Calculated properties

Crystal & Symmetry & Theory & Result \\
\hline
orthorhombic Ba$_{4}$CeTiO$_{8}$ & Cmmm, #65 & r2SCAN meta-GGA & ρ 6.04 g/cc; energy relative to competing phases 22 meV per atom; atomisation energy per atom 6.07 eV per atom \\
rhombohedral Er$_{2}$CO & R$\bar{3}$m, #166 & r2SCAN meta-GGA & ρ 10.29 g/cc; energy relative to competing phases 7 meV per atom \\